r²SCAN gives tetragonal La4MgZn5 (P4/mmm) a width of hyperbolic range of 0.00 eV and a mean interband ε2 from 800 to 2500 nm of 47.

r²SCAN predicts that monoclinic Au3InSn (P2_1/m) has a width of hyperbolic range of 0.00 eV and a mean interband ε2 from 800 to 2500 nm of 59.

r²SCAN predicts that orthorhombic Y2Zn3Si (Pmm2) has a width of hyperbolic range of 0.00 eV and a mean interband ε2 from 800 to 2500 nm of 30.

r²SCAN predicts that tetragonal Sr2Ir4Sn3Ge (P-4m2) has a width of hyperbolic range of 0.00 eV and a mean interband ε2 from 800 to 2500 nm of 39.

r²SCAN gives ScHf3Pd4 (Pm) a width of hyperbolic range of 0.00 eV and a mean interband ε2 from 800 to 2500 nm of 39.

r²SCAN predicts that tetragonal Ni2FeSi (P4/mmm) has a width of hyperbolic range of 0.00 eV and a mean interband ε2 from 800 to 2500 nm of 50.

r²SCAN predicts that orthorhombic ScIn5 (Cmmm) has a width of hyperbolic range of 0.00 eV and a mean interband ε2 from 800 to 2500 nm of 75.

r2SCAN+rVV10 gives tetragonal SrPd2Bi2 (P4/nmm) a width of hyperbolic range of 0.00 eV and a mean interband ε2 from 800 to 2500 nm of 35.

r2SCAN+rVV10 gives Hg2InCl (Cmcm) a width of hyperbolic range of 0.52 eV and a mean interband ε2 from 800 to 2500 nm of 1.7.

r²SCAN gives monoclinic Ba2Ag2In3 (C2/m) a width of hyperbolic range of 0.00 eV and a mean interband ε2 from 800 to 2500 nm of 32.

r²SCAN predicts that hexagonal CaPt2Sn (P6_3/mmc) has a width of hyperbolic range of 0.00 eV and a mean interband ε2 from 800 to 2500 nm of 27.

r²SCAN predicts that Ca3Ni4Al7 (C2/m) has a width of hyperbolic range of 0.00 eV and a mean interband ε2 from 800 to 2500 nm of 47.

r²SCAN predicts that PdAu2Bi (Pmmn) has a width of hyperbolic range of 0.00 eV and a mean interband ε2 from 800 to 2500 nm of 54.

r²SCAN gives tetragonal Ca2Rh4Sn3Ge (P-4m2) a width of hyperbolic range of 0.00 eV and a mean interband ε2 from 800 to 2500 nm of 41.

r²SCAN gives monoclinic Ba3Rh2Zn4 (C2/m) a width of hyperbolic range of 0.00 eV and a mean interband ε2 from 800 to 2500 nm of 26.

r²SCAN predicts that tetragonal SrAu6Ge2 (P4/mmm) has a width of hyperbolic range of 0.00 eV and a mean interband ε2 from 800 to 2500 nm of 33.

r²SCAN predicts that monoclinic Au8Ge2Bi (C2/m) has a width of hyperbolic range of 0.00 eV and a mean interband ε2 from 800 to 2500 nm of 64.

r²SCAN predicts that tetragonal LaNiPdGa2 (P4/nmm) has a width of hyperbolic range of 0.00 eV and a mean interband ε2 from 800 to 2500 nm of 41.

r²SCAN predicts that tetragonal Y5GeSe4 (I4/m) has a width of hyperbolic range of 0.00 eV and a mean interband ε2 from 800 to 2500 nm of 3.7.

r²SCAN gives tetragonal La2Rh3CuSn4 (P-4m2) a width of hyperbolic range of 0.00 eV and a mean interband ε2 from 800 to 2500 nm of 31.

r²SCAN predicts that rhombohedral Ca2IrZn3 (R-3m) has a width of hyperbolic range of 0.00 eV and a mean interband ε2 from 800 to 2500 nm of 32.

r²SCAN predicts that Y2Rh4AlGe3 (P-4m2) has a width of hyperbolic range of 0.00 eV and a mean interband ε2 from 800 to 2500 nm of 34.

r²SCAN predicts that orthorhombic IrCuGaAl (Cmme) has a width of hyperbolic range of 0.00 eV and a mean interband ε2 from 800 to 2500 nm of 6.9.

r²SCAN gives tetragonal Ca4Pd3Pt (P4/mmm) a width of hyperbolic range of 0.00 eV and a mean interband ε2 from 800 to 2500 nm of 45.

r²SCAN gives rhombohedral Sc8Ge3SbTe4 (R-3m) a width of hyperbolic range of 0.00 eV and a mean interband ε2 from 800 to 2500 nm of 8.8.

r²SCAN gives MgNi3Ge2 (P63/mmc) a width of hyperbolic range of 0.00 eV and a mean interband ε2 from 800 to 2500 nm of 28.

r²SCAN gives hexagonal Ba2Zn6Ge3 (P-62m) a width of hyperbolic range of 0.16 eV and a mean interband ε2 from 800 to 2500 nm of 16.

r²SCAN gives rhombohedral Mg2IrGa3 (R-3m) a width of hyperbolic range of 0.00 eV and a mean interband ε2 from 800 to 2500 nm of 29.

r²SCAN gives monoclinic Hf2NiGe (P2_1/m) a width of hyperbolic range of 0.00 eV and a mean interband ε2 from 800 to 2500 nm of 34.

r²SCAN predicts that trigonal Ti3CPN (P-3m1) has a width of hyperbolic range of 0.00 eV and a mean interband ε2 from 800 to 2500 nm of 54.

r²SCAN predicts that Pt3CuZn4 (I4/mmm) has a width of hyperbolic range of 0.00 eV and a mean interband ε2 from 800 to 2500 nm of 27.

r²SCAN gives orthorhombic ScNiRh (Imma) a width of hyperbolic range of 0.00 eV and a mean interband ε2 from 800 to 2500 nm of 52.